rVV10 gives monoclinic C4H4Br2HgN2 (#15) a formation energy per atom of -0.1 eV atom⁻¹.
r²SCAN predicts that trigonal CaCu5As4 (#164) has a formation energy per atom of -0.2 eV atom⁻¹.
LDA gives monoclinic Pb3As2O8 (#12) (remark: doubtful: it includes the strain energy of another functional's geometry) a formation energy per atom of -1.5 eV atom⁻¹. As measured, Pb3As2O8 (phase not stated) has a formation enthalpy of -1780.2 kJ/mol (single crystal, 298.15 K).
r²SCAN gives tetragonal TiSnS4 (#115) a formation energy per atom of -1.0 eV atom⁻¹.
LDA gives tetragonal Sr2FeTaO6 (#123) (remark: doubtful: it includes the strain energy of another functional's geometry) a formation energy per atom of -3.1 eV atom⁻¹.
PBEsol predicts that rhombohedral Co5Cu3 (#166) has a formation energy per atom of 0.1 eV atom⁻¹.
PBEsol gives CuInSTe (R3m) a formation energy per atom of -0.3 eV atom⁻¹.
r²SCAN predicts that orthorhombic Nb2Pt3 (#71) has a formation energy per atom of -0.7 eV atom⁻¹.